First-principles data

Ga₄Pt₂RhBa(101̄0) slab (R3̄m), 4.9 Å thick by r2SCAN → surface formation energy 1.1 J/m2
Nb₂Al₂C₃ (C2/m) by RPA@r2SCAN → formation energy -0.1 eV per atom
CoIrGe₄ (P4/mmm) by PBEsol → mean atomic volume 16 Å³/atom
Ga₂Al₄AsP₅ (P1) by HSE06 → calculated VBM–CBM gap 2.4 eV
1T-platinum ditelluride, Re_Pt center, 1/9 substitution by HSE06 (remark: doubtful: it includes the strain energy of another functional's geometry) → ΔE_sub 2.3 eV
Ga₄AgAu₃Y₂ (P4̄m2), Au_Ga⁰ center (site 3 of 3), 30-atom simulation cell by PBEsol → DOS within ~0.4 eV of EF 0.469 states/eV per atom
Mg2Rh5ZnB2 (P4/mbm), Cd substituting for Mg, 1 in 8 by r2SCAN → ΔE_sub 1.1 eV
IrCaP (I4₁md) by r2SCAN+SOC (remark: doubtful: it includes the strain energy of another functional's geometry) → formation energy -1.1 eV per atom
ScLa₃O₆ (Cmc2₁), N_O center (site 1 of 4), 1/24 substitution by RS-DDH → calculated energy gap between occupied and unoccupied states 2.865 eV, net magnetic moment of the simulation cell (spin only) 1 μ_B, maximum atom-resolved spin moment 0.710 μ_B
NiRu₃Y₄ (I4/mmm) by PBEsol → DOS within ~0.2 eV of EF 0.573 states/eV per atom, Hill-averaged shear modulus GH 48.41 GPa, aggregate Young's modulus Y (VRH) 127.7 GPa, C11 181.5 GPa, C12 96.98 GPa, C13 75.17 GPa
Sn₃Pd₂RuMg₃(101̄0) slab (P6̄2m), 6.6 Å thick by vdW-DF2 (remark: doubtful: it includes the strain energy of another functional's geometry) → surface formation energy 0.6 J/m2
ZnYPS, P_S⁰ center in a sheet, relative to the pure elements, supercell of 32 atoms by LDA (remark: doubtful: it includes the strain energy of another functional's geometry) → formation enthalpy 3.4 eV